First-principles data

formula & case & theory & remark & polarisation switching barrier [meV per formula unit] & energy of the switched state relative to the initial state, with the dopant sites unchanged [meV per formula unit] & spontaneous polarization P_s (half the switched charge along c) [μC/cm²] \\
\hline
wurtzite AlN with Ca on 8.33% of the cation sites and Si on 8.33% of the cation sites & (0001) film at +1% biaxial strain, one quasi-random Al40Ca4Si4N48 cell, uniform polarization reversal through the layered hexagonal structure & r2SCAN+rVV10 & not checked against measurements & 391.7 & 2.3 & 128.1 \\
polar o-HfO2 co-doped with cation-site Al (12.5%) and anion-site F (6.25%) & cell relaxed to zero stress, single Hf28Al4O60F4 SQS, all units switched together through Pbcm, oxygen penetrating the cation planes & PBEsol & not checked against measurements; a more distorted form of the stress-free polar phase is lower & 151.2 & 12.8 & 80.8 \\